Calculated properties

We ran r2SCAN+rVV10 on tetragonal CaRbSb (space group #129) and found that its V/N is 40.3 Å³ per atom.
When C7H8N2 (space group I-4) is calculated with r2SCAN+rVV10, the formation energy is -0.06 eV/atom.
We ran DFT-r2SCAN on orthorhombic NiPt2V (space group #59) and found that its average Bader volume of V is 8.8 Å^3, its average Bader volume of Ni is 10.5 Å^3 and its average Bader volume of Pt is 17.1 Å^3.
When cubic CuPtRhZn (space group #216) is calculated with DFT-r2SCAN, the ε2 at 0.5 eV excluding the intraband (Drude) term is 39, the ε2 at 0.75 eV excluding the intraband (Drude) term is 29, the ε2 at 1 eV excluding the intraband (Drude) term is 22, the ε2 at 1.25 eV excluding the intraband (Drude) term is 22, the ε2 at 1.5 eV excluding the intraband (Drude) term is 23 and the ε2 at 2 eV excluding the intraband (Drude) term is 20.